First-principles data

formula & space group & case & theory & remark & result \\
\hline
reaction of AlH(CH$_{3}$)$_{2}$ with HCOOH to form Al(HCOO)(CH$_{3}$)$_{2}$ and H$_{2}$ in the gas phase & - & - & ωB97M-V//ωB97X-D3(BJ) & - & Eckart tunneling factor at the highest transition state (100 °C) 1; Eckart tunneling factor at the highest transition state (200 °C) 1; Eckart tunneling factor at the highest transition state (300 °C) 1; Eckart tunneling factor at the highest transition state (400 °C) 1 \\
bare Ru(0001) & - & isopropoxodimethylaluminium adsorbed on a full inhibitor layer of butanethiol (bound by BuSH → C4H9S* + ½ H2; 5.7 per nm²), less one molecule per cell,, 1.57 nm² cell & r²SCAN+rVV10 & - & shortest distance from the molecule's Al to an inhibitor's H 3.18 Å; height of the precursor's Al above the undisturbed layer's top heavy atom 1.3 Å; net Bader charge of the adsorbed molecule 0.01 e \\
TiN(111) capped by 1 ML O in the next-layer N positions, with one in three O bearing H & - & reaction O-H* + MoO2Cl2 → O-MoO2Cl* + HCl at a full inhibitor layer of trimethoxy(propyl)silane (bound by Si(nPr)(OMe)3 + H* → SiC5H13O2* + CH4O; 1.8 per nm²), 1.62 nm² surface unit cell & optB88-vdW//r²SCAN+rVV10 & not checked against measurements; other bonds change too & reaction energy (from the separated reactants to the separated products) -0.09 eV \\
Mo & Im$\bar{3}$m & tungsten impurity atom on the (110) facet, W adatom at the step of unreconstructed vicinal (5 4 $\bar{1}$), 11.5 Å wide terraces, one W every 8.1 Å along the [1$\bar{1}$1] step direction & PBEsol & converged only to about 0.04 eV & change in the work function from the clean surface's -0.07 eV \\
B4C & Cm & interstitial Si & DD-RSH-CAM & a lower state may be missing; this method missed its lab check & transition level above valence band (+4/+2) 0.81 eV; transition level below conduction band (+4/+2) 3.21 eV \\
free-standing (101) slab of tetragonal (P42/nmc) HfO$_{2}$ with 2 cation layers & - & planes indexed using lattice constants 3.6, 3.6, 5.2 Å, after adsorption of 4 H$_{2}$O on each face of the 45 Å² cell & one-shot HSE06 on r²SCAN+rVV10 orbitals and geometries & not checked against measurements; it may have no barrier to the lower form; sensitive to the arrangement of H; only metastable & change in ionisation energy from the bare film (from the bulk band edge, mean of both faces) -1.85 eV \\
Mo(PF$_{3}$)$_{4}$ adspecies on the Si termination of tetragonal MoSi$_{2}$(112) & - & - & RPBE//rev-vdW-DF2 & the same calculation in rev-vdW-DF2 missed its lab check; the surface itself rearranges & formation energy (against Mo(s), HF(g), PH3(g) and H2(g)) -4.85 eV \\
aqueous cleavage of the In-O bond of In(OH)2(H2O)-OSn(OH)3 (a cluster model of an oxide of In, Ga, Zn or Sn, such as IGZO or ITO) by H2O2 (keeping its O-O bond) & - & 3 additional explicit waters, etchant concentration 1 mol/L, via initial coordination of the entering group to the metal & LC-ωPBE-D3(BJ)/SMD//B3LYP-D4 & this method missed its lab check; includes the metal's uptake of water; the metal may hold too few waters; forms with a further bridge, which can be much lower, were left out & Gibbs energy of the reactant complex relative to the separated reactants (25 °C) -59.6 kJ/mol; Gibbs energy of the first transition state relative to the separated reactants (In-O forms, 25 °C) -50.7 kJ/mol; Gibbs energy of the first intermediate relative to the separated reactants (with the bond whole and a new group other than water on the metal, 25 °C) -63.6 kJ/mol; Gibbs energy of the second transition state relative to the separated reactants (2 H transfers, 25 °C) -56.2 kJ/mol; Gibbs energy of the second intermediate relative to the separated reactants (with the bond whole and a new group other than water on the metal, 25 °C) -69.1 kJ/mol; Gibbs energy of the third transition state relative to the separated reactants (In-O breaks, 25 °C) -29.6 kJ/mol \\
polar orthorhombic (Pca21) HfO2 with La on 6.25% of the cation sites and compensating vacancies on 1.56% of the O sites & - & (001) film at -1% biaxial strain, one quasi-random Hf30La2O63 cell & LDA & not checked against measurements & mean static permittivity (at fixed strain) 21.4; static permittivity normal to the film (at fixed strain) 22.4; mean optical permittivity 5.15; static permittivity along the long axis a (at fixed strain) 19.2; static permittivity along b (at fixed strain) 22.7; static permittivity along the polar axis c (at fixed strain) 22.4 \\
amorphous SiO$_{2}$ with one OH group per six Si atoms (Si$_{36}$O$_{75}$H$_{6}$ model) & - & one CH4 molecule, at the bottleneck of one simulation cell, centered 0.54 Å from the nearest atom of the unperturbed glass, shortest guest–host contact H···O 2.27 Å & r²SCAN on r²SCAN+rVV10 geometries & not checked against measurements; the glass is a bond-switching model & barrier to permeation (highest point of the easiest path through the glass, relative to the free gas) 1.15 eV; barrier to diffusion (highest point of the easiest path through the glass, relative to the lowest site) 1.15 eV \\
adsorbed Al(CH$_{3}$CH(CH$_{2}$)CH$_{3}$)I2 on the Al-terminated (110) facet of Al$_{3}$Ti & - & - & rev-vdW-DF2 & this method missed its lab check on binding energies; an adsorbate has partly split; some starts fell apart, so it may be short-lived & harmonic free energy of adsorption at 10 Pa (200 °C) -0.73 eV; harmonic free energy of adsorption at 10 Pa (300 °C) -0.44 eV; harmonic free energy of adsorption at 10 Pa (400 °C) -0.16 eV \\
free-standing (112) slab of tetragonal (P42/nmc) Hf$_{0.5}$Zr$_{0.5}$O$_{2}$ with 8 cation layers & - & indexed on a 3.6 × 3.6 × 5.2 Å cell, Hf and Zr in alternate planes, with 1 × (3 O replaced by 2 N) on each face per 37 Å² cell & r²SCAN+rVV10 & not checked against measurements; it may have no barrier to the lower form; only metastable & mean bond length in cation layer 7 (counted from the face with the higher vacuum level) 2.153 Å; mean bond length in cation layer 8 (counted from the face with the higher vacuum level) 2.067 Å \\